{"compound": "amorphous Pd78Cu6Si16 with one added Bi atom", "system": "geometry-optimized from the largest cavities, site average", "method": "RPBE on r²SCAN geometries", "remark": "the same calculation in r2SCAN missed its lab check; a learned potential made the glass; single hops understate the barrier to diffusion", "minimum migration energy for one hop [eV]": 0.86}